Simulation summary

Crystal; System; Theory; Remark; Core-level W 4f7/2 binding-energy shift (relative to W bonded to 6 F in gaseous WF6, after adding the adsorbate-free surface's work function) [eV]
bare Pt(111); "W atom (in Cl4W; bonded to 4 Cl, and to 3 Pt of the surface) of the adsorbed product of the step WCl5 → WCl4* + Cl*, coverage 0.94 per nm²"; RPBE ΔSCF on r²SCAN+rVV10 geometries; "not checked against measurements; the program warned about the relaxation's electronic state; the product may have lower forms; less sure for a transition metal in a compound"; -6.72